DFT results

crystal & space group & functional & result \\
\hline
Ca3Au3Zn8 & Immm & r²SCAN & Ca 3d PDOS at E_F (states/eV/Ca atom) 0.57; Au 5d PDOS at E_F (states/eV/Au atom) 0.056; Zn 3d PDOS at E_F (states/eV/Zn atom) 0.007 \\
LaBe3As3 & Pnma & r²SCAN & La 5d PDOS at E_F (states/eV/La atom) 0.046; La 4f PDOS at E_F (states/eV/La atom) 0.006; As 4s PDOS at E_F (states/eV/As atom) 0.001; As 4p PDOS at E_F (states/eV/As atom) 0.017 \\
BaRh2GeAs & I4mm & r²SCAN & Ba 5d PDOS at E_F (states/eV/Ba atom) 0.52; Rh 4d PDOS at E_F (states/eV/Rh atom) 0.41; Ge 4s PDOS at E_F (states/eV/Ge atom) 0.025; Ge 4p PDOS at E_F (states/eV/Ge atom) 0.29; As 4s PDOS at E_F (states/eV/As atom) 0.028; As 4p PDOS at E_F (states/eV/As atom) 0.30 \\
La7In3 & Immm & r²SCAN & La 5d PDOS at E_F (states/eV/La atom) 1.04; La 4f PDOS at E_F (states/eV/La atom) 0.12; In 5s PDOS at E_F (states/eV/In atom) 0.018; In 5p PDOS at E_F (states/eV/In atom) 0.33 \\
Ni3Si2 & Cmcm & r²SCAN & Ni 3d PDOS at E_F (states/eV/Ni atom) 0.32; Si 3p PDOS at E_F (states/eV/Si atom) 0.18 \\
Hg2TeS & R3m & r²SCAN+rVV10 & Hg 5d PDOS at E_F (states/eV/Hg atom) 0.007; Te 5s PDOS at E_F (states/eV/Te atom) 0.00; Te 5p PDOS at E_F (states/eV/Te atom) 0.13; S 3p PDOS at E_F (states/eV/S atom) 0.018 \\
Sr3Ca12Al & P4/mmm & r²SCAN & Sr 4d PDOS at E_F (states/eV/Sr atom) 1.08; Ca 3d PDOS at E_F (states/eV/Ca atom) 0.58; Al 3p PDOS at E_F (states/eV/Al atom) 0.59 \\
La2IrPd3As4 & P-4m2 & r²SCAN & La 5d PDOS at E_F (states/eV/La atom) 0.34; La 4f PDOS at E_F (states/eV/La atom) 0.070; Ir 5d PDOS at E_F (states/eV/Ir atom) 0.79; Pd 4d PDOS at E_F (states/eV/Pd atom) 0.20; As 4s PDOS at E_F (states/eV/As atom) 0.025; As 4p PDOS at E_F (states/eV/As atom) 0.24 \\
ZrZnGe & Pnma & r²SCAN & Zr 4d PDOS at E_F (states/eV/Zr atom) 0.31; Zn 3d PDOS at E_F (states/eV/Zn atom) 0.005; Ge 4s PDOS at E_F (states/eV/Ge atom) 0.003; Ge 4p PDOS at E_F (states/eV/Ge atom) 0.040 \\
BaSr3Mg & C2/m & r²SCAN & Ba 5d PDOS at E_F (states/eV/Ba atom) 1.14; Sr 4d PDOS at E_F (states/eV/Sr atom) 0.85 \\
MnCuAu2 & I4/mmm & r²SCAN & Mn 3d PDOS at E_F (states/eV/Mn atom) 0.30; Cu 3d PDOS at E_F (states/eV/Cu atom) 0.069; Au 5d PDOS at E_F (states/eV/Au atom) 0.073 \\
LaTa2Al4 & I4/mmm & r²SCAN & La 5d PDOS at E_F (states/eV/La atom) 0.67; La 4f PDOS at E_F (states/eV/La atom) 0.060; Ta 5d PDOS at E_F (states/eV/Ta atom) 1.14; Al 3p PDOS at E_F (states/eV/Al atom) 0.24 \\
Hf2Pt9Al & P4/mmm & r²SCAN & Hf 5d PDOS at E_F (states/eV/Hf atom) 0.062; Pt 5d PDOS at E_F (states/eV/Pt atom) 0.39; Al 3p PDOS at E_F (states/eV/Al atom) 0.061 \\
InMo6Te6 & C2/m & r²SCAN+rVV10 & In 5s PDOS at E_F (states/eV/In atom) 0.49; In 5p PDOS at E_F (states/eV/In atom) 0.041; Mo 4d PDOS at E_F (states/eV/Mo atom) 0.40; Te 5s PDOS at E_F (states/eV/Te atom) 0.011; Te 5p PDOS at E_F (states/eV/Te atom) 0.31 \\
SrPd4Ga8 & I4/mmm & r²SCAN & Sr 4d PDOS at E_F (states/eV/Sr atom) 0.52; Pd 4d PDOS at E_F (states/eV/Pd atom) 0.23; Ga 4s PDOS at E_F (states/eV/Ga atom) 0.085; Ga 4p PDOS at E_F (states/eV/Ga atom) 0.23 \\
Mn2GaC MAX phase & P63/mmc & r²SCAN & Mn 3d PDOS at E_F (states/eV/Mn atom) 0.65; Ga 4s PDOS at E_F (states/eV/Ga atom) 0.009; Ga 4p PDOS at E_F (states/eV/Ga atom) 0.11; C 2p PDOS at E_F (states/eV/C atom) 0.038 \\